Zr7P4 (C2/m, #12) / r2SCAN / volume per atom 19 A^3/atom